When Mg$_2$AuAg (Fm$\bar{3}$m) is calculated with r2SCAN+SOC, the N(E) within ~0.4 eV of E$_F$ is 0.268 states/eV per atom.
We ran rev-vdW-DF2 on PdAuIn$_2$ (Fm$\bar{3}$m) (remark: doubtful: it includes the strain energy of another functional's geometry) and found that its ΔE$_f$ is -0.2 eV atom⁻¹.
We ran PET-OMat-S (machine-learned potential) on Ca$_3$Mg$_3$In$_2$ (P$\bar{6}$2m) (remark: without LO-TO splitting) and found that its highest optical phonon frequency at Γ is 200 cm⁻¹.
We ran r2SCAN on Nb substituting for vanadium (site 1 of 2) in V$_3$Cr$_5$ (Cmmm) (1 out of 12) and found that its cell length a is 5.778 angstrom, its b is 8.190 angstrom, its c-axis lattice parameter is 4.084 angstrom, its mean dopant–neighbour distance over the 8 closest atoms is 2.552 angstrom and its change in cell volume per atom is 1.378 %.
We ran LDA on a neutral Si vacancy defect (5-fold site) in Sr$_2$Pt$_4$NiSi$_3$ (P$\bar{4}$m2) (30-atom supercell, referenced to the pure elements) (remark: doubtful: it includes the strain energy of another functional's geometry) and found that its E$_{form}$ is 2.3 eV.
We ran r2SCAN+rVV10 on Nb$_2$W$_2$O$_{11}$ (R$\bar{3}$m) and found that its electron effective mass is 0.70 m0.
We ran r2SCAN+SOC on Cd substituting for Zn (site 4 of 4) in MgZn2O3 (Pm) (1 in 16) (remark: doubtful: it includes the strain energy of another functional's geometry) and found that its ΔE$_{sub}$ is 1.1 eV.
When the dirubidium chromium tetrachloride(100) surface (I4/mmm) (9.9-Å-thick slab) is calculated with r2SCAN+rVV10, the N(E) within ~0.2 eV of E$_F$ is 0.131 states/eV per atom, the spin polarization ratio near the Fermi energy is 100 % and the maximum spin magnetic moment on a single atom is 3.694 Bohr magnetons.
When the Ru$_6$Pt(11$\bar{2}$0) surface (R$\bar{3}$m) (4.0-Å-thick slab) is calculated with HSE06 (remark: doubtful: it includes the strain energy of another functional's geometry), the γ$_{surf}$ is 2.8 J/m².
When W substituting for Sn in Ti$_2$Sn (P6$_3$/mmc) (1 out of 12) is calculated with r2SCAN, the cell length a is 4.692 angstrom, the c-axis lattice parameter is 5.667 angstrom, the mean dopant–neighbour distance over the 11 closest atoms is 2.890 angstrom and the change in cell volume per atom is -0.764 %.
We ran PET-OMAD-S (machine-learned potential) on the BaAu$_3$Ge(100) surface (I4mm) (4.7-Å-thick slab) and found that its γ$_{surf}$ is 0.7 J/m².
We ran PBEsol on CuAgIn$_2$Te$_4$ (Pm) and found that its computed band gap is 0.0 eV.
When a neutral Ga vacancy (next to 4 Ag, 6 Ga and 2 Mg) in MgAg2Ga5 (Pbam) (32-atom cell, from the pure elements) is calculated with MACE-MPA-0 (machine-learned potential), the E$_{form}$ is 0.1 eV.
When neutral antisite Sn on the Cu sublattice (next to 8 Pd and 4 Sn) in Pd$_4$Cu$_3$Sn$_2$ (C2/m) (supercell of 36 atoms) is calculated with HISS, the N(E) within ~0.4 eV of E$_F$ is 0.274 states/eV per atom.
When a neutral Sr vacancy defect in SrCu$_3$O$_4$ (Cmmm) (32-atom supercell, referenced to the pure elements) is calculated with r2SCAN+D3(BJ) (remark: doubtful: it includes the strain energy of another functional's geometry), the E$_{form}$ is 7.6 eV.
We ran HSE06 on the (110) surface of Ti6C5 (C2/m) (4.4 Å film) (remark: doubtful: it includes the strain energy of another functional's geometry) and found that its γ$_{surf}$ is 3.1 J/m².
When Zr$_4$Ir$_4$FeCoNi$_2$Al$_4$ (I$\bar{4}$2m) is calculated with WC, the V/N is 15 Å³ per atom.
When ZrCo$_4$Au (F$\bar{4}$3m) is calculated with HLE17, the N(E) within ~0.4 eV of E$_F$ is 1.011 states/eV per atom, the spin polarization ratio near the Fermi energy is -66.81 % and the maximum spin magnetic moment on a single atom is 1.531 Bohr magnetons.
When the TiPdGe(11$\bar{2}$0) surface (P$\bar{6}$m2) (10.6-Å-thick slab) is calculated with rMS-RPBEl (remark: doubtful: it includes the strain energy of another functional's geometry), the γ$_{surf}$ is 1.7 J/m².
When Hf substituting for Zr in Zr4FeCo (I422) (1 in 16) is calculated with PBEsol, the ΔE$_{sub}$ is 0.0 eV.
We ran PBEsol on ordered Cs$_{0.5}$K$_{0.5}$NaSe (P4mm) and found that its electron effective mass is 0.24 m0.
We ran LDA on a (100) film of RuAl8 (about 13 Å thick ({110} on the underlying cubic axes)) and found that its E$_{vac}$ − E$_F$ is 4.1 eV.
When the Pt$_4$PdNi$_5$(110) surface (P4/mmm) (7.6-Å-thick slab) is calculated with MACE-MPA-0 (machine-learned potential), the γ$_{surf}$ is 1.9 J/m².
We ran r2SCAN on Ge substituting for Ga in RbGaH$_2$ (Pnma) (1 out of 16) and found that its computed max. energy gap near E$_F$ is 1.459 eV and its computed E$_{LUMO}$ − E$_{HOMO}$ is 0.000 eV.